Formula  Space group  Method  Bulk modulus K [GPa]
Co3Ir3Ni2Si4  I-42m  PET-OMat-S (machine-learned potential)  193
SrMg2In  F-43m  HSE06 hybrid DFT  32
InCu₃S₂  C2/m  DFT (PBEsol)  54
Y₃Zn₂In  P4/mmm  SevenNet-0 (machine-learned potential)  62
Sc₂WC₂  C2/c  DFT (PBEsol)  160
CdAs₂  I4₁22  DFT (PBEsol)  45
SrMgAg₂Ga₂  P-3m1  PET-OMAD-S (machine-learned potential)  53
Cs₂CaI₄  I4/mmm  DFT (PBEsol)  13